Calculated properties

With r2SCAN meta-GGA, we obtain for CdHgS2 [Pmc21] an energy relative to the Pna21 ordering of -0.062 meV per atom.
Calculations on beryllium silicon nitride [Pca2₁] with PBEsol+D3(BJ) (remark: doubtful: it includes the strain energy of another functional's geometry) yield an energy relative to the Pna21 ordering of 120.0 meV per atom.
Calculations on silver indium telluride [Pca2₁] with B1WC (remark: doubtful: it includes the strain energy of another functional's geometry) yield an energy relative to the Pna21 ordering of 63.73 meV per atom.